Computed values

amorphous Si28B6P4O75 (BPSG, 3 B : 2 P : 14 Si), reaction B-O + HCl → B-Cl + H-O of one molecule with one B-O bond, at one 1.37 Å bond chosen for a low-energy saddle point, where the B under attack has 3 O neighbours and the leaving O has 1 B and 1 Si, its other bond lying at 118° to this one by transition-state theory on r²SCAN+rVV10 (remark: not checked against measurements; the glass is a bond-switching model; the attacked bond doesn't fully break; no tunnelling or back reaction) => log10(A/s⁻¹) at 25 °C (ZPE term included in A) 12.8, log10 rate coefficient (s⁻¹, molecule already at the bond, 400 °C) 2.7, lg r at 400 °C (reaction frequency r per bond in s⁻¹, gas uptake equilibrated at 1 bar) -0.3, log10(A/s⁻¹) at 400 °C (ZPE term included in A) 12.6, log10 rate coefficient (s⁻¹, molecule already at the bond, 900 °C) 6.9, lg r at 900 °C (reaction frequency r per bond in s⁻¹, gas uptake equilibrated at 1 bar) 2.3
HfNi2Si2 [I4/mmm] by r²SCAN + SOC (remark: not checked against measurements) => square of the intraband plasma energy along the a axis 22.6 eV², squared Drude plasma frequency (ħω_p)² along c 44.2 eV²
HfZrO4 [Pc], defect pair of F replacing O and a Hf vacancy (F_{O}–V_{Hf}), alloy with ordered site occupancies, energetically preferred defect structure taken separately for each charge by hybrid DFT (HSE06) (remark: not checked against measurements) => formation energy relative to the unstrained crystal at -1.5% hydrostatic volume strain, charge -3, Fermi energy at the valence band edge 139 meV, formation energy relative to the unstrained crystal at +1.5% hydrostatic volume strain, charge -3, Fermi energy at the valence band edge -146 meV, E_form(ε_biax = -2%) − E_form(ε_biax = 0), (001) plane, q = -3, E_F = E_V 27 meV, E_form(ε_biax = +2%) − E_form(ε_biax = 0), (001) plane, q = -3, E_F = E_V -186 meV, formation energy change ΔE_form at the VBM for defect charge -3 (uniaxial stress ∥ [100], -1% strain) -39 meV, formation energy change ΔE_form at the VBM for defect charge -3 (uniaxial stress ∥ [100], +1% strain) 24 meV
Pca2₁ ZrO2 with 6.25% Ga on cation sites, compensated by vacancies on 1.56% of O sites, zero pressure, one Zr30Ga2O63 SQS by r²SCAN+rVV10 => mean strain-clamped static permittivity, electronic plus ionic 28.3, static dielectric constant for E ∥ a (long axis), clamped cell 21.2, static dielectric constant along b at fixed strain 27.8, static dielectric constant parallel to the polarization axis c at constant strain 35.9
gas-phase reaction GaMe2(OtBu) → GaMe(OtBu) + Me by r²SCAN-D4//PBE0-D3(BJ) (remark: not checked against measurements) => bond dissociation energy at 298 K (as an enthalpy) 283.2 kJ mol⁻¹
chlorinated α-Al2O3(0001), with 5.1 terminal Cl and 5.1 bridging OH per nm², surface O atom (bonded to 3 Al; 2.8 Å below the surface's top heavy atom; one of 14 alike) by r²SCAN on r²SCAN+rVV10 geometries => initial-state Bader charge of O (no core hole) -1.65 e, final-state partial charge on O from Bader analysis, including the charge of the core hole -0.93 e
rutile TiO2 with 2 Ga for Ti and 1 O vacancy in 24 formula units, lowest arrangement found, stress-free, space group Amm2, the ideal rutile cell's axes a ≤ b, single domain at 0 K and fixed strain by DFT (LDA) (remark: the same calculation in r2SCAN+rVV10 missed its lab check; the cell is polar, so this may be a frozen ferroelectric's response; undoped rutile TiO2 comes out much too soft) => large-signal permittivity along c over ±1 MV/cm 220, change in c-axis polarization from 0 to 1 MV/cm 19.40 μC/cm2, stored energy density at 1 MV/cm along the c axis 8.43 J/cm³
anatase TiO2 with 4 F for O and 1 Ti vacancy in 8 formula units, lowest arrangement found, stress-free, space group P2, the ideal anatase cell's axes a ≤ b, single domain at 0 K and fixed strain by DFT-PBEsol (remark: the same calculation in r2SCAN+rVV10 missed its lab check) => large-signal permittivity along b over ±1 MV/cm 57.7, polarization change ΔP along b under a field of 1 MV/cm applied in the stiffer sense 4.85 μC/cm2, energy stored per unit volume in a 1 MV/cm field along the stiffer of the ±b directions 2.36 J/cm³, field-induced polarization at 1 MV/cm along b in the softer sense 5.19 μC/cm2, charged energy density for a b-axis field of 1 MV/cm with the dielectrically softer polarity 2.57 J/cm³